Computed values

At the PBEsol ΔSCF on r2SCAN geometries level, a Sn-for-P substitution (Sn_P) in zinc-blende gallium phosphide (F-43m, No. 216) (charge -1, atom: P with 4 Ga at 2.33 to 2.36 Å, 3.9 Å from the defect) (remark: such values missed their lab check, which had only other elements; one k-point can split like atoms by about 0.3 eV) shows a P 2p binding energy shift with respect to the pristine bulk of -0.31 eV.

At the HISS + one-dimensional multiphonon theory with HSE06 coupling level, an Al–vacancy defect pair (Al_Si–V_C) in 4H-silicon carbide (P63mc, No. 186) (on the hexagonal site of Si and the quasi-cubic site of C, magnetic moment 0 μB at charge -1 and 1 μB at charge -2, metastable configuration at charge -1) (remark: the spin is unsure; a lower electronic state was found; depends on where the coupling is taken; such values missed their lab check badly, and real capture can be far faster) shows a direct MPE electron capture cross section at 300 K (initial charge -1) of 1.5e-20 cm².

At the r2SCAN + defect scattering theory level, an O–vacancy defect pair (O_i–V_Ni) in dinickel silicide (Pnma, No. 62) (vacant Ni 4c position whose closest neighbor is Si, 2.32 Å away) (remark: not checked against measurements) shows an isotropic average of the dilute-limit defect resistivity per at.% of 27.1 μΩ cm per at.%, a Δρ0,a/c in the dilute limit of 27.3 μΩ cm per at.%, a residual resistivity increase per at.% of defects along [010], dilute limit of 25.6 μΩ cm per at.% and a specific residual resistivity along the c axis (dilute limit) of 28.3 μΩ cm per at.%.

According to PBEsol on r2SCAN geometries, an extra W atom in amorphous Si4O5N2 (charge +2, Fermi level at mid-gap, mean over cells' lowest sites) (remark: not checked against measurements; a learned potential made the glass) has a solution energy with respect to elemental bulk W of 6.41 eV and a solution energy (atomic W reference) of -2.74 eV.

According to HSE06 ΔSCF on r2SCAN+rVV10 geometries, a V atom (in Cl2OV; bonded to O and 2 Cl, and to 3 O of the surface) of the adsorbed product of the step O-H* + VOCl3 → O-VOCl2* + HCl on hydroxyl-covered (0001) face of alpha-Al2O3 bearing 15.3 bridged OH groups per square nanometre (surface coverage 0.73 nm⁻²) (remark: not checked against measurements; the product may have lower forms; less sure, as electrons probably drifted into a level that the hole pulls down; less sure for a transition metal in a compound) has a shift in vanadium 2p3/2 binding energy from that of vanadium bonded to O and 3 Cl in VOCl3 vapour of -3.11 eV.

According to r2SCAN on r2SCAN+rVV10 geometries, a surface O atom (bonded to 3 Hf, and to Nb of the adsorbate; 0.4 Å below the adsorbate-free surface's top heavy atom) beside reacted NbCl5 (split into Cl4Nb (on Hf and O) and Cl (on Hf)) on pristine monoclinic HfO2(-111) (surface coverage 0.76 nm⁻²) (remark: other products may be lower) has a Q_Bader of O (ground state) of -1.27 e and a Bader charge on O in the core-hole state, including the charge of the hole of -0.81 e.

At the r²SCAN level, As on the Si site at the metastable C54 TiSi2(001)‖N-terminated wurtzite AlN(000-1) coincidence interface (substituting on the most open Si site, one solute atom per 0.79 nm², matched at 4:9 surface cells, rotated by 0.1°, AlN strained by 2.5% and 1.9%, with a the shortest axis and c the longest) (remark: not checked against measurements; an idealized interface, with no sites tried inside the AlN; the clean interface may be only metastable) shows an energy of the segregated solute minus that of the solute on a substitutional site in bulk TiSi2 of -0.03 eV.

According to DD-r2SCAN, a Ti-for-B substitution (Ti_B) in cubic boron arsenide (total spin moment of 0 μB in the +1 charge state and 1 μB in the 0 charge state, with a metastable structure in the 0 charge state) (remark: it has rearranged away from the named sites; such values missed their lab check) has a relaxation energy in charge state +1, from the equilibrium geometry of charge state 0 of 0.20 eV, a Huang-Rhys parameter for charge state +1, from the relaxed geometry of charge state 0 of 11, an effective phonon energy at charge +1, +1/0 configuration coordinate of 19 meV, a relaxation energy in charge state 0, from the equilibrium geometry of charge state +1 of 0.13 eV, a Huang-Rhys parameter for charge state 0, from the relaxed geometry of charge state +1 of 8.4 and an effective phonon energy at charge 0, +1/0 configuration coordinate of 15 meV.

At the RPBE level, an isolated Ni atom adsorbed at the B-type ledge of Rh(111) (triangular microfacet geometry) (remark: the same calculation in r2SCAN+rVV10 missed its lab check on metal adatoms) shows a ΔE_ads at the bottom of the step, from the free atom (negative for exothermic adsorption) of -3.816 eV.

According to r2SCAN with a full core hole, the mean spectrum of 64 random O atoms in amorphous mixed oxide of indium, gallium and zinc in the atomic proportions 3:2:1 (no defects, spectrum broadened by 1 eV and calibrated in energy to the experimental ZnO peak) (remark: such values missed their lab check; a learned potential made the glass) has an oxygen K-edge photoabsorption onset (defined by σ reaching 0.25 Mb) of 531.84 eV, an intensity-weighted mean energy of the O K-edge absorption (528–548 eV) of 538.50 eV and an O K-edge absorption peak energy (single peak) of 534.0 eV.

At the HSE level, a Mg–vacancy defect pair (Mg_B–V_B) in boron nitride (F-43m, No. 216) (charge -1, spin 1/2, about C1 symmetry, nucleus: N with 4 B at 1.55 to 1.58 Å, 2.42 Å from the atom with the most spin) (remark: the ground state is unsure) shows a site-projected net spin of p character (PAW sphere) of 0.029 electrons.

According to r2SCAN+rVV10, the etch step (*Ge)(*GeF)GeF2 + HF(g) → (*Ge)GeF3 + *GeHF (HF breaking the Ge-Ge chain bond; once the site has reacted with 1 F2) on F-terminated Ge(110) (one F per surface Ge atom) (lateral cell size: 1.36 nm²) has a Ge–F distance of the newly created bond at the product geometry of 1.73 Å and a Ge–H distance of the newly created bond at the product geometry of 1.52 Å.

At the harmonic transition-state theory on rev-vdW-DF2 level, the reaction Ti(N(CH3)2)3* → Ti(N(CH3)2)2* + N(CH3)2* on Si/Ti-terminated C54-TiSi2(131) (axes a < b < c) (remark: this method missed its lab check on barriers) shows a log10(kf/s⁻¹) at 200 °C of 0.9, a log10(kf/s⁻¹) at 300 °C of 3.0, a log10(kf/s⁻¹) at 400 °C of 4.4 and a log10 kb (s⁻¹ per site, unit coverages) at 300 °C of -0.5.

At the rev-vdW-DF2 level, SiH3N(CH3)2(ads) on (Ni,Si)-terminated NiSi(111) with CO(ads) already present at 8.6 nm⁻² (periodic surface cell of 1.16 square nanometres) (remark: the surface itself rearranges) shows a max. C-N bond length (adsorbate) of 1.46 Å, a N–Si bond length in the adsorbate of 1.71 Å and a max. Si-H bond length (adsorbate) of 1.52 Å.

According to HSE, the C interstitial near the Al2O3/4H-SiC(0001) interface (a-Al2O3 on 4H-SiC(0001), Si face, interface 1, 3.1 Å into the Al2O3, neighbours 1 Al, 2 O at q = +2, 4 Al at q = -4) (remark: one site in one model) has a net spin magnetic moment in charge state 0 of 0.00 μ_B, a C–O bond length, the shortest bond of the C atom, in charge state 0 of 1.268 Å and a q_IAO(C), charge state 0 of -0.14 e.

According to r2SCAN-D4//ωB97X-D3(BJ), the gas-phase dissociative ionization e⁻ + Hf(NiPr2)(OMe)3 → Hf(OMe)3 + NiPr2⁺ (rearranged) + 2 e⁻ (remark: not checked against measurements) has a thermodynamic threshold (T = 0 K) of 8.44 eV.

According to r2SCAN+rVV10, TEGa adsorbed on the pristine Ta(110) surface (molecular adsorption, coverage 0.81 nm⁻²) (remark: at best metastable, as a reacted form is lower in r2SCAN+rVV10) has a total Bader charge summed over the adsorbate atoms, net of nuclear charge of -0.86 e and a change in work function on adsorption (ΔΦ) of -0.85 eV.

At the transition-state theory on rev-vdW-DF2//r2SCAN+rVV10 level, the reaction O-W(NtBu)2(NMe2)* + H2S → O-W(NtBu)2(SH)* + HNMe2 (co-reactant's ligand exchange; following O-H* + W(NtBu)2(NMe2)2 → O-W(NtBu)2(NMe2)* + HNMe2; the grafted W is bonded to one O of the surface) on α-cristobalite SiO2(101) at a hydroxyl coverage of 4.9 nm⁻² (one OH per silanol Si) (computational cell spanning 1.63 nm^2) (remark: r2SCAN+rVV10 missed its lab check on barriers; a lower path may exist) shows a log_10 r for barrier crossing from the gas phase (r in s⁻¹ per unoccupied site, p = 1 Torr, T = 100 °C) of -5.0, a log_10 r for barrier crossing from the gas phase (r in s⁻¹ per unoccupied site, p = 1 Torr, T = 200 °C) of -3.4, a log_10 r for barrier crossing from the gas phase (r in s⁻¹ per unoccupied site, p = 1 Torr, T = 300 °C) of -2.3, a log_10 r for barrier crossing from the gas phase (r in s⁻¹ per unoccupied site, p = 1 Torr, T = 400 °C) of -1.5, a log10 of the rate constant (s⁻¹) for reaction from the adsorbed state at 100 °C of -0.6 and a log10 of the rate constant (s⁻¹) for reaction from the adsorbed state at 200 °C of 2.2.

According to r2SCAN with HSE06 band edges + a polaron self-interaction correction, Zr on In's site in InAl3As4 (P-43m) (an ordered alloy) (remark: such peaks were too low in GaN; this method missed its lab check on levels) has a luminescence peak if a centre of charge 0 captures a hole radiatively of 1.30 eV.

At the GGA-PBEsol level, the band of the skeletal bend at Mo bonded to four N (mixed with the skeletal bend at N bonded to two C and Mo; 2 modes per cell) at the reacting site after the step N-H* + Mo(NtBu)2(NMe2)2 → N-Mo(NtBu)2(NMe2)* + HNMe2 on β-Si3N4(0001) with NH2 and NH coverages of 6.0 and 6.0 nm⁻² (slab model with a cell area of 1.5 nm²) (remark: not checked against measurements; the product may have lower forms; less sure, as it couples to atoms that were held; rough, from few k-points) shows a total in-plane IR intensity per cell (both components added) of 11 km/mol.

At the HSE level, a Si–Ti defect pair (Si_Zr–Ti_Zr) in monoclinic zirconia (P21/c, No. 14) (charge -1, spin 1/2, about C1 symmetry, nucleus: Zr with 7 O at 2.06 to 2.29 Å, 3.34 Å from the atom with the most spin) (remark: hardly checked against measurements for such a metal; the isotropic part lacks core polarization) shows a b(⁹¹Zr) (axial hf coupling, A∥ = a + 2b) of 0.35 MHz.

According to ωB97X-D3(BJ), the gas-phase ligand exchange TaH3Cp2 + AlCl3 → TaH3CpCl + AlCpCl2 has a ΔS_rxn at 298 K and 1 bar of 47.8 J/(mol K) and a ΔZPVE from reactants to products of -5.0 kJ/mol.

According to PBEsol on rescaled r2SCAN geometries, a free-standing 0.49 nm thick (111) film of ScAl (Pm-3m) (5 atomic layers, both faces Al-terminated, 300 K, current along [1-21]) (remark: not checked against measurements; partly reconstructed from the ideal cut; functionals differ widely on its moments) has a width-normalised ballistic conductance for a chemical potential shift of -0.2 eV of 1.91 G₀/nm, a width-normalised ballistic conductance for a chemical potential shift of -0.1 eV of 3.30 G₀/nm, a width-normalised ballistic conductance for a chemical potential shift of +0.1 eV of 4.16 G₀/nm and a width-normalised ballistic conductance for a chemical potential shift of +0.2 eV of 2.43 G₀/nm.

At the r2SCAN with semicore states level, the 24 Ga atoms in amorphous InGaZnO4 generated with a cooling rate of 3 K/ps (pristine structure from quench run 6) (remark: such values missed their lab check; a learned potential made the glass) shows a mean absolute ⁷¹Ga quadrupolar coupling constant C_Q over all sites of 17.3 MHz, a mean absolute ⁷¹Ga quadrupolar coupling constant C_Q over the 18 sites coordinated by 4 O atoms of 18.0 MHz and a mean absolute ⁷¹Ga quadrupolar coupling constant C_Q over the 5 sites coordinated by 5 O atoms of 15.3 MHz.

At the r2SCAN with semicore states level, an O atom (bonded to 3 In at 2.00 to 2.11 Å) in a-In-Zn-O (cation ratio In:Zn = 2:1) (pristine structure from quench run 7) (remark: such values missed their lab check; a learned potential made the glass) shows a C_Q(¹⁷O) of 4.60 MHz.

According to optB88-vdW on rev-vdW-DF2 geometries, an ordered monolayer of the thiol C12H10S (R-SH → RS* + ½ H2, R = biphenyl-4-yl) on bare Co(0001) (remark: not checked against measurements; a small difference, which magnifies errors) has a differential reaction energy per molecule from 3.17 to 3.81 molecules/nm² (negative = favorable) of -2.4 eV and a differential reaction energy per molecule from 3.81 to 4.76 molecules/nm² (negative = favorable) of -2.3 eV.

According to rev-vdW-DF2, the band of the Hf-O stretch of O bonded to Hf and three Mg (mixed with the Mg-O stretch of O bonded to Hf and three Mg; one mode per cell) at the reacting site after the step O-H* + Hf(NMe2)4 → O-Hf(NMe2)3* + HNMe2 on hydroxylated MgO(111), bridging OH density 13.1/nm² (slab model with a cell area of 0.9 nm²) (remark: the product may have lower forms) has a mean length of the bonds involved in the stretch of 2.002 Å.

At the LAK on r2SCAN geometries level, a Ga atom (bonded to 4 O at 1.82 to 1.86 Å) in a-In-Ga-O (cation ratio In:Ga = 1:1) (pristine structure from quench run 7) (remark: such values missed their lab check; a learned potential made the glass) shows a C_Q(⁷¹Ga) of -11.6 MHz.

At the ωB97M-V//ωB97X-D3(BJ) level, the reaction of Ta(CH3O)3(OH)2 with H2O to form Ta(CH3O)2(OH)3 and CH3OH in the gas phase shows an Eckart transmission coefficient for the highest-energy transition state at 100 °C of 1, an Eckart transmission coefficient for the highest-energy transition state at 200 °C of 1, an Eckart transmission coefficient for the highest-energy transition state at 300 °C of 1 and an Eckart transmission coefficient for the highest-energy transition state at 400 °C of 1.

At the GGA-PBEsol level, diffusion of Ti along the Σ9 (221)[1-10] symmetric tilt grain boundary of fcc Ir (remark: the same calculation in r2SCAN missed its lab check) shows a migration energy of the Ti–vacancy pair on Ir sites along [1-10] of 1.64 eV, a migration energy of the Ti–vacancy pair on Ir sites along [11-4] of 2.14 eV, a Ti interstitial(cy) migration barrier along [1-10] of 0.87 eV and a Ti interstitial(cy) migration barrier along [11-4] of 1.97 eV.

At the r2SCAN+rVV10 level, the reaction GaCl3(g) → GaCl2* + Cl* (dissociative adsorption; GaCl2 goes to the Ga atom and Cl to the As atom) at two top atoms that face each other across a trough (bare Ga and bare As) on adsorbate-free GaAs(110) (1.35 nm² simulation cell) shows a transition-state interatomic distance of the Ga–Ga bond made in the reaction of 2.58 Å, a d(Cl–As) at the TS (bond formed) of 2.50 Å, a d(Ga–Cl) at the TS (bond cleaved) of 2.58 Å and a lower bound on ν_imag at the transition state of 149 cm⁻¹.

At the B3LYP-D4/C-PCM level, the aqueous cleavage of the Si-Si bond of Si(NH2)3-SiH3 (a cluster model of silicon-rich nitride) by F⁻ (3 extra explicit H2O, [etchant] = 1 M, associative pathway) (remark: this method missed its lab check) shows a G(top) − G(bottom) at 25 °C for the two points that set the ωB97M-V barrier of 66.9 kJ/mol.